{"compound": "MgPb₅SSe₅", "space_group": "P2/m", "system": "substitutional P on the Se site (PSe) (next to 6 Pb), 1 of 10 replaced", "method": "HSE06", "energy of substitution [eV]": 1.97}
{"compound": "ordered Hf₀.₅Zr₀.₃₇₅Ti₀.₁₂₅", "space_group": "Pmn2₁", "system": "substitutional Sc on the Zr site (ScZr) (site 1 of 2), 1 of 12 replaced", "method": "r2SCAN-L", "remark": "doubtful: it includes the strain energy of another functional's geometry", "energy of substitution [eV]": -0.07}
{"compound": "NaCl-type SnSe", "system": "substitutional B on the Sn site (BSn), 1 of 16 replaced", "method": "HSE06", "remark": "doubtful", "energy of substitution [eV]": 1.87}
{"compound": "ordered In₀.₇₅Ga₀.₂₅As", "space_group": "P-4m2", "system": "substitutional Zn on the In site (ZnIn) (site 3 of 3), 1 of 12 replaced", "method": "MACE-MPA-0 (machine-learned potential)", "energy of substitution [eV]": 0.09}
{"compound": "stannite-type Cu₂CdSnTe₄", "system": "substitutional Na on the Cu site (NaCu), 1 of 8 replaced", "method": "r2SCAN", "energy of substitution [eV]": -1.08}
{"compound": "CrRu₂Sn", "space_group": "R-3m", "system": "substitutional Cd on the Sn site (CdSn), 1 of 8 replaced", "method": "PET-OMat-S (machine-learned potential)", "energy of substitution [eV]": 1.85}
{"compound": "LaScCu₄", "space_group": "Cmmm", "system": "substitutional Co on the Cu site (CoCu), 1 of 16 replaced", "method": "PBEsol", "energy of substitution [eV]": 0.33}
{"compound": "HfAuIn", "space_group": "P-6m2", "system": "substitutional Cu on the Au site (CuAu), 1 of 12 replaced", "method": "SevenNet-l3i5 (machine-learned potential)", "energy of substitution [eV]": 0.38}